crystal	system	functional	remark	result
M-phase (P21/c) HfO2 (111) film with 5 layers of metal ions and vacuum on both sides	with 3 NH3 taken up on each face per 49 Å² cell	r2SCAN+rVV10	not checked against measurements; sensitive to the arrangement of H	absolute vacuum-level difference between the two surfaces 0.01 eV; ΔIP vs. bare film (bulk VBM reference, mean of both surfaces) -2.88 eV
M-phase (P21/c) Hf0.5Zr0.5O2 (011) film with 8 layers of metal ions and vacuum on both sides	Hf and Zr in alternate planes, with 1 H2O taken up on each face per 38 Å² cell	r2SCAN on r2SCAN+rVV10 geometries	not checked against measurements; sensitive to the arrangement of H	absolute vacuum-level difference between the two surfaces 0.01 eV
unsupported 6-cation-layer ZrO2 (100) slab cleaved from the antipolar Pbca phase	indexed on a 10.1 × 5.3 × 5.1 Å cell, with 3 H2O taken up on each face per 27 Å² cell	HSE06 on r2SCAN+rVV10 geometries	not checked against measurements; some molecules are loosely bound and turn easily; sensitive to the arrangement of H	absolute vacuum-level difference between the two surfaces 0.01 eV; ΔIP vs. bare film (bulk VBM reference, mean of both surfaces) -1.23 eV
freestanding anatase (I41/amd) TiO2 (101) slab with 4 cation layers	2×1 cell, with 1 H2O taken up on each face per 39 Å² cell	r2SCAN+rVV10	not checked against measurements; sensitive to the arrangement of H	absolute vacuum-level difference between the two surfaces 0.00 eV; ΔIP vs. bare film (bulk VBM reference, mean of both surfaces) -0.55 eV
(10-10) slab in vacuum with 6 cation layers cleaved from bulk wurtzite GaN (space group P6_3mc)	2×1 cell, with 2 H2O taken up on each face per 33 Å² cell	PBEsol on r2SCAN+rVV10 geometries	not checked against measurements; sensitive to the arrangement of H	absolute vacuum-level difference between the two surfaces 0.00 eV